formula; system; functional; remark; result
H₃PO₄-assisted Ge-Si hydrolysis step in aqueous etching of SiGe (modeled by the GeH₂(SiH₃)-SiH₃ cluster); 3 further explicit waters, etchant at 1 mol/L, direct path with no adduct; PBE0-D3(BJ)/SMD//B3LYP-D4; "this method missed its lab check; ωB97M-V's barriers for Ge and SiGe are far above those from measured etch rates"; "Gibbs energy barrier at 25 °C (largest rise from the reactants or any minimum reached first) 201.9 kJ/mol; log10 of the Eyring rate per bond in s⁻¹ (25 °C, 1 mol/L of etchant) -22.6"
gas-phase reaction Ge(GeH3)Cl3 → GeCl3 + GeH3; -; a collision-limit estimate on r²SCAN-D4//PBE0-D3(BJ); not checked against measurements; "log10 of an upper bound on the high-pressure rate constant in s⁻¹ (200 °C) -10.2; log10 of an upper bound on the high-pressure rate constant in s⁻¹ (300 °C) -5.2; log10 of an upper bound on the high-pressure rate constant in s⁻¹ (400 °C) -1.7"